Calculated properties

1. pyrite-type osmium dioxide: PBEsol EPC constant λ 0.303, average distance an electron travels between collisions at room temperature 7.667 nm
2. tetragonal TiWCu (P4/nmm), +2.4% biaxial strain in the (110) plane: r2SCAN EPC constant λ 0.279, average distance an electron travels between collisions at room temperature 8.794 nm
3. cubic Mo6RuAl (Pm-3): r2SCAN (remark: doubtful) EPC constant λ 2.623, average distance an electron travels between collisions at room temperature 0.758 nm
4. cubic HfZrMo4 (F-43m): PBEsol EPC constant λ 0.286, average distance an electron travels between collisions at room temperature 10.03 nm